Simulation summary

Hf migration by the vacancy mechanism in ZrB2 [P6/mmm] (on Zr's site, paired with a vacancy of Zr, rich limits set by the pure elements or spontaneous vacancies, ignoring other compounds) was studied in PBEsol on r2SCAN geometries (remark: the same calculation in r2SCAN missed its lab check; may not be converged with the cell's size; diffusion in real samples may be far faster), where its activation energy for diffusion including vacancy formation in the zirconium-rich limit equals 12.01 eV and its activation energy for diffusion including vacancy formation in the boron-rich limit equals 8.77 eV. Vacancy-mediated migration of Sc in trigonal Nb2N [#162] (substitutional on the Nb site, paired with a Nb vacancy, chemical potentials limited by the elemental phases or spontaneous vacancy formation, competing compounds neglected) was studied in DFT-r2SCAN (remark: this method missed its lab check; diffusion in real samples may be far faster), where its activation energy for diffusion including vacancy formation in the niobium-rich limit equals 6.13 eV and its activation energy for diffusion including vacancy formation in the nitrogen-rich limit equals 4.55 eV. Vacancy-mediated migration of Ga in tetragonal AlTiN2 [#141] (atomically ordered alloy, impurity substituting for nitrogen and paired with a vacant nitrogen site) was studied in RPBE on r2SCAN geometries (remark: the same calculation in r2SCAN missed its lab check; diffusion in real samples may be far faster), where its activation energy of diffusion with equilibrium vacancies, referenced to N2 equals 5.53 eV. Vacancy-mediated migration of In in hexagonal Os [#194] (substitutional on the Os site, paired with V_Os) was studied in optB86b-vdW on r2SCAN geometries (remark: the same calculation in r2SCAN missed its lab check on differences between solutes), where its diffusion activation energy at the equilibrium vacancy concentration equals 5.76 eV and its Ea for diffusion at constant cv equals 2.45 eV. Within RPBE on r2SCAN geometries, vacancy-mediated migration of Zr in cubic HfC [#225] (substitutional on the Hf site, paired with a Hf vacancy, chemical potentials limited by the elemental phases or spontaneous vacancy formation, competing compounds neglected) (remark: the same calculation in r2SCAN missed its lab check; a lower path may be missing; diffusion in real samples may be far faster) is found to have an activation energy for diffusion including vacancy formation in the hafnium-rich limit of 12.03 eV and an activation energy for diffusion including vacancy formation in the carbon-rich limit of 10.91 eV. Within DFT-r2SCAN, vacancy-mediated migration of Rh in tetragonal TaTiN2 [#141] (atomically ordered alloy, impurity substituting for nitrogen and paired with a vacant nitrogen site) (remark: this method missed its lab check; diffusion in real samples may be far faster) is found to have an activation energy of diffusion with equilibrium vacancies, referenced to N2 of 4.12 eV. Vacancy-mediated migration of Sn in cubic AlMo3 [#223] (substitutional on the Mo site, paired with a Mo vacancy, chemical potentials limited by the elemental phases or spontaneous vacancy formation, competing compounds neglected) was studied in RPBE on r2SCAN geometries (remark: the same calculation in r2SCAN missed its lab check; an upper bound; diffusion in real samples may be far faster), where its activation energy for diffusion including vacancy formation in the molybdenum-rich limit equals 5.33 eV and its activation energy for diffusion including vacancy formation in the aluminum-rich limit equals 5.03 eV. Within optB86b-vdW on r2SCAN geometries, vacancy-mediated migration of Sc in tetragonal IrO2 [#136] (substitutional on the Ir site, paired with an Ir vacancy, chemical potentials limited by the elemental phases or spontaneous vacancy formation, competing compounds neglected) (remark: the same calculation in r2SCAN missed its lab check; diffusion in real samples may be far faster) is found to have an activation energy for diffusion including vacancy formation in the iridium-rich limit of 7.53 eV and an activation energy for diffusion including vacancy formation in the oxygen-rich limit of 4.69 eV. Vacancy-mediated migration of Re in tetragonal Ti2N [#136] (substitutional on the Ti site, paired with a Ti vacancy, chemical potentials limited by the elemental phases or spontaneous vacancy formation, competing compounds neglected) was studied in PBEsol on r2SCAN geometries (remark: the same calculation in r2SCAN missed its lab check; diffusion in real samples may be far faster), where its activation energy for diffusion including vacancy formation in the titanium-rich limit equals 7.41 eV and its activation energy for diffusion including vacancy formation in the nitrogen-rich limit equals 5.20 eV. Within DFT-r2SCAN, vacancy-mediated migration of Mn in hexagonal VN [#187] (substitutional on the V site, paired with a V vacancy, chemical potentials limited by the elemental phases or spontaneous vacancy formation, competing compounds neglected) (remark: this method missed its lab check; diffusion in real samples may be far faster) is found to have an activation energy for diffusion including vacancy formation in the vanadium-rich limit of 6.77 eV and an activation energy for diffusion including vacancy formation in the nitrogen-rich limit of 4.07 eV. Ni migration by the vacancy mechanism in NbC [Fm-3m] (on Nb's site, paired with a vacancy of Nb, rich limits set by the pure elements or spontaneous vacancies, ignoring other compounds) was studied in DFT-r2SCAN (remark: this method missed its lab check; a lower path may be missing; diffusion in real samples may be far faster), where its activation energy for diffusion including vacancy formation in the niobium-rich limit equals 6.67 eV and its activation energy for diffusion including vacancy formation in the carbon-rich limit equals 6.61 eV. Within optB86b-vdW on r2SCAN geometries, vacancy-mediated migration of Nb in cubic ZrC [#225] (substitutional on the Zr site, paired with a Zr vacancy, chemical potentials limited by the elemental phases or spontaneous vacancy formation, competing compounds neglected) (remark: the same calculation in r2SCAN missed its lab check; a lower path may be missing; may be too low, as another hop didn't converge; diffusion in real samples may be far faster) is found to have an activation energy for diffusion including vacancy formation in the zirconium-rich limit of 12.63 eV and an activation energy for diffusion including vacancy formation in the carbon-rich limit of 11.45 eV. Within PBEsol on r2SCAN geometries, vacancy-mediated migration of Ca in tetragonal Nb4N3 [#139] (substitutional on the Nb site, paired with a Nb vacancy, chemical potentials limited by the elemental phases or spontaneous vacancy formation, competing compounds neglected) (remark: the same calculation in r2SCAN missed its lab check; diffusion in real samples may be far faster) is found to have an activation energy for diffusion including vacancy formation in the niobium-rich limit of 5.61 eV and an activation energy for diffusion including vacancy formation in the nitrogen-rich limit of 3.58 eV. Vacancy-mediated migration of Re in tetragonal Al3Ru2 [#139] (substitutional on the Al site, paired with an Al vacancy, chemical potentials limited by the elemental phases or spontaneous vacancy formation, competing compounds neglected) was studied in optB86b-vdW on r2SCAN geometries (remark: the same calculation in r2SCAN missed its lab check; diffusion in real samples may be far faster), where its activation energy for diffusion including vacancy formation in the ruthenium-rich limit equals 2.56 eV and its activation energy for diffusion including vacancy formation in the aluminum-rich limit equals 3.67 eV. Within PBEsol on r2SCAN geometries, vacancy-mediated migration of Cd in orthorhombic IrSi [#62] (substitutional on the Si site, paired with a Si vacancy, b < a < c setting, chemical potentials limited by the elemental phases or spontaneous vacancy formation, competing compounds neglected) (remark: the same calculation in r2SCAN missed its lab check; an upper bound; diffusion in real samples may be far faster) is found to have an activation energy for diffusion including vacancy formation in the iridium-rich limit of 3.20 eV and an activation energy for diffusion including vacancy formation in the silicon-rich limit of 4.66 eV. Within RPBE on r2SCAN geometries, Fe migration by the vacancy mechanism in MoP [P-6m2] (on P's site, paired with a vacancy of P, rich limits set by the pure elements or spontaneous vacancies, ignoring other compounds) (remark: the same calculation in r2SCAN missed its lab check; an upper bound; diffusion in real samples may be far faster) is found to have an activation energy for diffusion including vacancy formation in the molybdenum-rich limit of 3.25 eV and an activation energy for diffusion including vacancy formation in the phosphorus-rich limit of 4.51 eV.